Calculated properties

With rev-vdW-DF2, we obtain for CHC(O)CCHCHC(a) → CCHCHCCO(a) + CH(a) on the platinum (111) surface a length of the breaking C-C bond at the TS of 1.83 Å, a transition-state imaginary-mode wavenumber with immobile slab atoms, sign dropped of 463 cm-1, a net Bader charge of the adsorbate at the transition state of -0.43 e and a ΔZPE‡ (forward) of -0.10 eV.
Calculations on selenium incorporated on the oxygen sublattice in baddeleyite (ZrO2) (on the O site with 3 Zr neighbours at a mean 2.09 Å, net spin 0 μB at charge +8 and 1 μB at charge +7) with HISS (remark: it has rearranged away from the named sites; one charge is never the lowest (negative U); an unsure charge correction; one vibration describes it poorly; such barriers missed their lab check, and real ones can be far lower) yield a Marcus barrier height for electron trapping at the defect with charge +8 of 0.43 eV.
With harmonic transition-state theory on r2SCAN+rVV10//rev-vdW-DF2, we obtain for the reaction ZrCl* + H* → Zr* + HCl* on Al-terminated D023-ZrAl3(110) (remark: the same calculation in rev-vdW-DF2 missed its lab check on barriers; a lower minimum lies just before the saddle; no saddle was found on the path) a 200 °C forward rate constant per site at unit coverages, log10(k/s⁻¹) of -15.4, a 300 °C forward rate constant per site at unit coverages, log10(k/s⁻¹) of -10.1 and a 400 °C forward rate constant per site at unit coverages, log10(k/s⁻¹) of -6.4.
With G0W0@ωB97X-D3(BJ)//ωB97X-D3(BJ), we obtain for gaseous SiMe3(acac) (name: (acetylacetonato)trimethylsilane) an ionization energy of occupied level 13, counted from the highest, degenerate levels grouped of 14.7 eV, an ionization energy of occupied level 14, counted from the highest, degenerate levels grouped of 14.7 eV, an ionization energy of occupied level 15, counted from the highest, degenerate levels grouped of 14.7 eV, an ionization energy of occupied level 16, counted from the highest, degenerate levels grouped of 15.0 eV, an ionization energy of occupied level 17, counted from the highest, degenerate levels grouped of 15.3 eV and an ionization energy of occupied level 18, counted from the highest, degenerate levels grouped of 15.3 eV.